Simulation summary

At the r2SCAN+rVV10 level, Ga2GeSe (space group I-42d, #122) shows a heat of formation of -0.3 eV per atom.

According to DFT-HSE06, Zn3GaAlO6 (space group R3m) has a theoretical lowest direct bandgap of 3.08 eV.

At the DFT-r2SCAN level, GaF3 (space group R-3c, #167) shows a shear modulus G of 51 GPa and a Young's modulus E of 110 GPa.

According to HSE06 with spin-orbit coupling, Pt2Se3 (space group R-3m, #166) has an Eg (HSE06+SOC) of 0.00 eV and a topological gap (HSE06) of 0.00 eV.

At the PBEsol, with HSE06's band energies level, Ba2Pb3O8 (space group C2/m) shows a relative contribution of acoustic phonons to the resistivity for conduction electrons, to the nearest 5 per cent of 0.00 %, an electron momentum relaxation time of 21 fs, a mobility of electrons along the most favourable axis, calculated with full matrix elements of 110 cm²/(V s), an abs(S) at ne = 10¹⁸ cm⁻³ (same model) of 330 μV/K, an electron density-of-states effective mass (HSE06) of 0.41 mₑ and an electron weighted mobility μw (mobility × DOS mass^(3/2)) of 23 cm²/(V s).

At the DFT-r2SCAN level, a (11-1) slab of NbMo4 (space group C2/m, #12) shows a surface energy of 3.2 J/m^2.

According to Kwant, on bands from HSE06 with spin-orbit coupling, Hg2BeTe3 (space group Cmc2_1, #36) has a forward-bias peak tunneling current of 4.2 log₁₀ of A/cm², a tunneling resistance-area product (RA) at zero bias of -5.6 log₁₀ of Ω cm² and a tunnelling current density under 0.3 V reverse bias of 5.55 log₁₀ of A/cm².

According to r2SCAN, intrinsic part, bands filled at 300 K, orthorhombic VIr (remark: without its moments) has a collinear spin Hall conductivity from r2SCAN with spins parallel to the spin current of 85 ħ/e S/cm and a σSH (r2SCAN) of 57 ħ/e S/cm.

According to HSE06+D3, (NH4)2TiF6 (space group P-3m1, #164) has a heat of formation of -1.8 eV per atom.

According to r2SCAN+rVV10, Mg3SeS2 (space group P-3m1, #164) has a theoretical density of 3.26 g/cm^3, a decomposition energy (negative if stable) of 12 meV atom⁻¹ and an E_coh of 3.99 eV per atom.

At the phonons alone in r2SCAN, at 300 K level, Zr3Tc2Zn (space group P4/mmm) shows an electron MFP at 300 K from r²SCAN of 5.7 nm.

At the r2SCAN+rVV10 level, La3Sb2S (space group P-3m1, #164) shows a bulk elastic modulus of 65 GPa.